DFT results

alpha-GaAsO₄, -1% biaxial strain in the (0001) plane; DFT-PBE; elastic strain energy 0.745 meV atom⁻¹; average of the two in-plane principal stresses (tension taken as positive) -0.616 GPa
zinc-blende CdTe in F-43m, +1.5% biaxial strain in the (001) plane, other dimensions held; Stillinger-Weber (force field); elastic strain energy 3.037 meV atom⁻¹; average of the two in-plane principal stresses (tension taken as positive) 0.917 GPa
HfPbLa₂O₆ in R-3, +3% biaxial strain in the (0001) plane, other dimensions held; PET-MAD-S 1.6 (machine-learned potential); elastic strain energy 25.80 meV atom⁻¹; average of the two in-plane principal stresses (tension taken as positive) 7.972 GPa
InPd₂Sr₂ in C2/c, +4.5% biaxial strain in the (100) plane, other dimensions held; SevenNet-0 (machine-learned potential); elastic strain energy 31.32 meV atom⁻¹; average of the two in-plane principal stresses (tension taken as positive) 3.897 GPa
ordered CdTe₀.₂₅S₀.₂₅Se₀.₅ in P3m1, +1.5% biaxial strain in the (0001) plane; DFT-PBEsol; elastic strain energy 2.882 meV atom⁻¹; average of the two in-plane principal stresses (tension taken as positive) 1.162 GPa
TiSi₃C₄ in P3m1, +1.6% biaxial strain in the (0001) plane; PET-MAD-S 1.6+D3(BJ) (machine-learned potential); elastic strain energy 8.634 meV atom⁻¹; average of the two in-plane principal stresses (tension taken as positive) 7.730 GPa
Ni₂PtTiSi₄ in Pm, -0.75% uniaxial strain along [001]; PET-OMat-S (machine-learned potential) (remark: doubtful: it relaxed to a cell whose proportions differ from the given one's by over 8%); elastic strain energy 0.239 meV atom⁻¹; uniaxial stress (+ tensile, − compressive) -0.698 GPa
ScInN2 in R-3m, +1.5% uniaxial strain along [0001], other dimensions held; DFT-PBE; elastic strain energy 2.811 meV atom⁻¹; uniaxial stress (+ tensile, − compressive) 4.989 GPa
PbSi5N8 in R-3m, +4.5% biaxial strain in the (0001) plane, other dimensions held; DFT-PBEsol; elastic strain energy 71.02 meV atom⁻¹; average of the two in-plane principal stresses (tension taken as positive) 24.38 GPa
zinc-blende GaN in F-43m, +3% biaxial strain in the (001) plane, other dimensions held; Stillinger-Weber (force field); elastic strain energy 29.09 meV atom⁻¹; average of the two in-plane principal stresses (tension taken as positive) 12.86 GPa
ZB GaAs, -1.6% biaxial strain in the (001) plane; DFT-PBE; elastic strain energy 4.437 meV atom⁻¹; average of the two in-plane principal stresses (tension taken as positive) -1.807 GPa
ordered Mo₀.₂₅W₀.₇₅ in Fm-3m, +2% biaxial strain in the (001) plane; optB88-vdW; elastic strain energy 20.74 meV atom⁻¹; average of the two in-plane principal stresses (tension taken as positive) 10.14 GPa